Simulation summary

[HSE06 on r2SCAN geometries] amorphous In-Ga oxide (In:Ga = 1:2), Ga atom (bonded to 5 O; 2.69 Å from the defect) at interstitial H (charge +1; as a hydroxyl; nearest metals Ga at 2.5 Å, Ga at 2.7 Å, Ga at 2.7 Å, In at 2.7 Å and Ga at 3.3 Å) (remark: such values missed their lab check; a learned potential made the glass): ⁷¹Ga C_Q = 30.9 MHz
[r2SCAN+rVV10//rev-vdW-DF2] elementary step HfI4(ads) + SiI3(ads) → HfI3(ads) + SiI4(ads) on Si-terminated HfSi(210) (b < c < a axis setting) (remark: the same calculation in rev-vdW-DF2 missed its lab check; an adsorbate has partly split; close to its periodic image, so may depend on the cell's size; the barrier may be too low, as DFT didn't follow the whole path; a much lower path may exist): barrier height from the separately adsorbed reactants = 1.33 eV
[DFT-LDA] AbA BcB-stacked Janus bilayer WSSe (S-W-Se/Se-W-S), -4% equibiaxial strain, bottom-up stacking notation, uppercase anions (remark: not checked against measurements): interlayer separation measured between the facing planes of atoms = 3.211 angstrom, electrostatic potential offset between vacuum plateaus (top minus bottom) = -27.1 mV, rigid-layer shear (C) mode frequency = 15.4 cm-1, wavenumber of the rigid-layer breathing mode = 25.3 cm-1, valence band splitting at the K point (top two bands) = 39 meV, average electrostatic potential at the top-layer atoms relative to the bottom-layer atoms = -23.2 mV
[r2SCAN molecular dynamics] Si2N2O, recoiling Si atom, sinoite structure, axes c < b < a, bonded to 3 N and 1 O, 200-atom cell at 0 K, kicked along [0.15 0.22 -1], 48° from pointing at a bonded neighbour, on a line that passes 0.8 Å from the N atom 3.1 Å ahead: maximum PKA displacement at a recoil energy of 11.9 eV = 1.26 angstrom, maximum PKA displacement at a recoil energy of 14.3 eV = 1.36 angstrom, maximum PKA displacement at a recoil energy of 17.2 eV = 1.48 angstrom, maximum PKA displacement at a recoil energy of 20.6 eV = 1.60 angstrom, maximum PKA displacement at a recoil energy of 24.8 eV = 1.71 angstrom, maximum PKA displacement at a recoil energy of 29.7 eV = 1.82 angstrom